CuCoNi₂ (#216) by PBEsol → volume 10.7 Å^3/atom
Ga₂AlAs₃ (#8) by PBE → calculated VBM–CBM gap 0.53 eV
ordered Sc₀.₇₅Al₀.₂₅N (#47) by PET-MAD-S 1.6 (machine-learned potential) → ΔHf -1.96 eV/atom
InGa₂Al₃N₆ (#8), -1.2% biaxial strain in the (010) plane by PET-OMat-S (machine-learned potential) → E_strain 3.930 meV atom⁻¹, mean in-plane stress σ∥ (positive = tensile) -4.374 GPa
Ba₂Zr₂N₃F₃ (#99), -1.5% biaxial strain in the (001) plane, other dimensions held by PET-OMAD-S (machine-learned potential) → E_strain 6.300 meV atom⁻¹, mean in-plane stress σ∥ (positive = tensile) -4.194 GPa
TaTiCo₆ (#123) by PET-OMat-S (machine-learned potential) → elastic constant C44 158.2 GPa, νH 0.284, longitudinal wave velocity of the polycrystalline aggregate 5.827 km/s, polycrystalline transverse sound velocity 3.201 km/s, Debye temperature (elastic) 467.7 K
ScTaO₂S₂ (#166) by SevenNet-0 (machine-learned potential) (remark: without LO-TO splitting) → highest Γ-point phonon frequency 653 cm-1
SnGeSeTe (#160), +3% uniaxial strain along [0001] by MACE-MPA-0 (machine-learned potential) → E_strain 1.230 meV atom⁻¹, uniaxial stress σ (positive in tension) 0.472 GPa
ordered Sc₀.₆Ga₀.₄N (#139), +2.4% biaxial strain in the (001) plane, other dimensions held by PBE (remark: doubtful) → E_strain 16.04 meV atom⁻¹
Ga₂AsBr (#160) by PBE0@PBE → calculated smallest direct gap 2.393 eV
YPtSn2 (P4/mmm) by MACE-MPA-0 (machine-learned potential) → elastic constant C44 39.56 GPa, νH 0.350, longitudinal wave velocity of the polycrystalline aggregate 3.595 km/s, polycrystalline transverse sound velocity 1.729 km/s, Debye temperature (elastic) 205.7 K
Pt2Pd2GeSi3 (Pm), +2% biaxial strain in the (001) plane by PBEsol → volume 15.4 Å^3/atom
AgAuO (#67) by PBEsol → volume 17.1 Å^3/atom
Ti₂Si₄C₅ (#166) by rVV10 → volume 11.0 Å^3/atom
CdZn₂S₂Se (#156) by PBEsol (remark: doubtful) → static k value 9.9
Pd₃Fe (#12) by EAM (force field) → Voigt–Reuss–Hill shear modulus 55.66 GPa, Young's modulus (Voigt–Reuss–Hill average) 152.5 GPa, νH 0.370, longitudinal wave velocity of the polycrystalline aggregate 4.920 km/s, polycrystalline transverse sound velocity 2.236 km/s, Debye temperature (elastic) 311.5 K